First-principles data

BeMnO₃ [Fddd] | r2SCAN+U | cell volume per atom 8.5 A^3/atom
I₁₀Rb₆Sn [P3̄1c] | r2SCAN+rVV10 | volumetric mass density 4.50 g cm⁻³ | formation energy with respect to competing phases 18 meV/atom | cohesive energy (E_coh) 2.68 eV atom⁻¹